Computed values

HSE run on orthorhombic gallium (space group Cmcm, no. 63), (010)-oriented surface, 8.0-Å-thick slab (remark: doubtful: it includes the strain energy of another functional's geometry) finished: surface energy = 0.65 J/m2; vs expt.: Ga (Cmce): mean surface energy = 0.77 J/m² (293 K)
GGA-PBEsol run on tetragonal Mg5Zn4 (space group I4/mmm, no. 139), (100)-oriented surface, 4.4-Å-thick slab finished: surface energy = 0.85 J/m2
HSE12s run on monoclinic Al5P2As2Sb (space group Cm, no. 8), (010)-oriented surface, 4.0-Å-thick slab (remark: doubtful: it includes the strain energy of another functional's geometry) finished: surface energy = 0.66 J/m2
HSE run on Pb4SnSSe4 (space group R3m), (11-20) surface, 6.4 Å film finished: surface energy = 0.39 J/m2
HSE run on tetragonal TaNb4Mn5 (space group P4/mmm, no. 123), (101)-oriented surface, 5.9-Å-thick slab (remark: doubtful: it includes the strain energy of another functional's geometry) finished: surface energy = 3.63 J/m2
GGA-PBEsol run on orthorhombic TaPd3 (space group Pmmn, no. 59), (001)-oriented surface, 4.8-Å-thick slab finished: surface energy = 1.91 J/m2
HSE run on cubic Mn2RuSn (space group F-43m, no. 216), (110)-oriented surface, 8.6-Å-thick slab (remark: doubtful: it includes the strain energy of another functional's geometry) finished: surface energy = 1.10 J/m2
GGA-PBEsol run on tetragonal TiTa4Mo5 (space group P4/mmm, no. 123), (110)-oriented surface, 9.0-Å-thick slab finished: surface energy = 2.82 J/m2
PET-OMat-S (machine-learned potential) run on orthorhombic TiMnSb (space group Pnma, no. 62), (100)-oriented surface, 13.4-Å-thick slab finished: surface energy = 1.01 J/m2
PET-OMAD-S (machine-learned potential) run on orthorhombic Ti5WGe2Si2 (space group Cmmm, no. 65), (100)-oriented surface, 7.1-Å-thick slab finished: surface energy = 1.95 J/m2
GGA-PBEsol run on cubic RuRhAlSi (space group F-43m, no. 216), (110)-oriented surface, 6.2-Å-thick slab finished: surface energy = 1.93 J/m2
DFT-LDA run on MoSi2 (space group Pnma), (001) surface, 4.2 Å film (remark: doubtful: it includes the strain energy of another functional's geometry) finished: surface energy = 2.96 J/m2